N_O in amorphous Ga-Zn oxide (Ga:Zn = 5:1), charge +1, as N bonded to an O, with O bonded to Zn at 1.93 Å, Zn at 2.21 Å, and N bonded to Ga at 1.92 Å, Ga at 1.95 Å, Ga at 2.06 Å | r2SCAN meta-GGA (remark: a learned potential made the glass) | bond length d(O-N): 1.481 Å | largest harmonic vibrational wavenumber with only the defect atoms free to move: 866 1/cm | net charge on that O (Bader partitioning): -0.85 e | net charge on that N (Bader partitioning): -0.93 e
cubic Ge [Fd-3m], negative Frank partial dislocation, Burgers vector 1/3⟨111⟩, line along ⟨110⟩, fault plane (111), core structure: 5/7 ring, with every atom fourfold, dipole array with cores 17 Å apart | dielectric-dependent r²SCAN hybrid on r²SCAN geometries (remark: not checked against measurements; the cell has little or no gap, so it may not be converged; an electronic state is unsure) | E<sub>core</sub> + E<sub>el</sub> + E<sub>SF</sub> per unit length of dislocation: 1.013 eV/Å
dissociation of adsorbed CH<sub>3</sub>C(CH<sub>2</sub>)O into adsorbed CH<sub>2</sub>C(CH<sub>2</sub>)O and H on Ru(10-15) | RPBE//rev-vdW-DF2 | E<sub>a</sub> from the adsorbed reactant: 0.61 eV
OH-terminated amorphous Ta<sub>2</sub>O<sub>5</sub> (4.7 OH/nm²), reaction O-H* + AlMe2Cl → O-AlMeCl* + CH4 (first ligand exchange), in-plane supercell area 1.27 nm² | HSE06-D3(BJ)//r²SCAN+rVV10 (remark: not checked against measurements; includes a rearrangement after desorption; one patch of a glass that a learned potential made) | desorption energy of the gaseous product: -0.72 eV
N dangling bond (backed by three Ga) with added H near the interface of SiO2 on GaN(1-100), GaN side of interface 2, d = 0.9 Å | r2SCAN meta-GGA (remark: one site in one model; shallow levels aren't counted; a lower structure may be missing) | equilibrium defect charge state across the full band gap of GaN: 0.00 e
aqueous half-reaction [Pd(OH)4(H2O)2] + 2 e⁻ ⇌ [Pd(OH)4]²⁻ + 2 H2O | ωB97M-V/SMD//B3LYP-D4 with 12 explicit outer waters (remark: the method's mean absolute error on like measurements is 0.19 V) | standard half-cell reduction potential versus SHE: 1.01 V
MoO(N(CH<sub>3</sub>)<sub>2</sub>) adsorbed on the Mo(321) surface | optB88-vdW//rev-vdW-DF2 (remark: the same calculation in rev-vdW-DF2 missed its lab check) | ΔE<sub>form</sub>, energy zero set by solid Mo and CH<sub>4</sub>, NH<sub>3</sub>, H<sub>2</sub>O and H<sub>2</sub> gases: -1.14 eV
bare W(110), reaction [S]* + HfCl4 → Cl* + [S]HfCl3* at a full inhibitor layer of butanethiol (bound by BuSH → C4H9* + S* + ½ H2; 2.7 per nm²), 1.48 nm² cell, gas at 10 Pa | transition-state theory on rev-vdW-DF2//r²SCAN+rVV10 (remark: not checked against measurements; an unconfirmed saddle; the product can fall back, so it assumes a further step that takes 1 s; the top may be a constrained point on the way into the layer; with estimated vibrations) | log10(r<sub>net</sub> / s⁻¹) per site at 150 °C, competing reactions neglected: -8.9 | log10(r<sub>net</sub> / s⁻¹) per site at 250 °C, competing reactions neglected: -9.9 | log10(r<sub>net</sub> / s⁻¹) per site at 350 °C, competing reactions neglected: -10.5
gas-phase dissociative electron attachment e⁻ + nPrSH → nPr + SH⁻, parent molecule: 1-propanethiol | ωB97M-V//ωB97X-D3(BJ) (remark: not checked against measurements) | minimum energy thermochemically required for the reaction at 0 K: 0.89 eV
hydroxylated monoclinic HfO2(-111), with 2.3 terminal OH and 2.3 bridging OH per nm², N atom (bonded to 2 C, and to Hf of the surface) of intact adsorbed pyridine, coverage 0.76 per nm² | PBEsol ΔSCF on r²SCAN+rVV10 geometries (remark: not checked against measurements) | core-level N 1s binding-energy shift (relative to N bonded to 2 C in gaseous pyridine): 0.50 eV
La in place of Hf paired with a vacancy of O at the 180° domain wall on (010) in polar orthorhombic (Pca21) Hf0.5Zr0.5O2, with the tetragonal pattern kept and the polar layers in register, cations ordered in planes that alternate along c, charge +1, defect at (0, 0, 0) and (-0.25, -0.25, 0.25) of the non-polar parent's cell, 3-fold O site, one defect per 53 Å² of wall, wall moving with oxygen staying in its cation tetrahedron | r²SCAN+rVV10 (remark: not checked against measurements) | pristine-wall migration barrier for the same area of wall: 0.141 eV
rutile TiO<sub>2</sub>, aluminum dopant on a titanium site (Al<sub>Ti</sub>), charge 0, spin 1/2, about C1 symmetry, nucleus: Ti with 6 O at 1.84 to 2.17 Å, 2.17 Å from the atom with the most spin | HSE06 hybrid DFT | A<sub>iso</sub>(⁴⁷Ti): 2.68 MHz | A<sub>dip</sub>(⁴⁷Ti) (A∥ = A<sub>iso</sub> + 2A_dip): -0.16 MHz | nuclear quadrupole coupling constant C<sub>Q</sub> of ⁴⁷Ti: -18.3 MHz | asymmetry parameter η: 0.60 | Voronoi spin population of the atom: -0.018 electrons | net s-electron spin within the atom's projector augmented-wave sphere: -0.001 electrons